RbCl3 in R-3m | r2SCAN+rVV10 | hole mass in the heaviest direction: 6.65 mₑ | holes' distance to the next band at their edge: 0.31 eV | electrons' least distance to the next band, among the states near their edge: 4.04 eV | holes' least distance to the next band, among the states near their edge: 0.00 eV | distance from the electrons' edge to the other spin's: 0.00 eV | distance from the holes' edge to the other spin's: 0.00 eV
CaMgGe in #62 | r2SCAN+rVV10 | energy of formation: -0.67 eV per atom
Ba3SnSi2O9 in #15 | r2SCAN+rVV10 | energy of formation: -2.93 eV per atom
Cd2Al3O6 in #217 | DFT (r2SCAN) | computed Kane energy of the transition across the least direct gap: 1.63 eV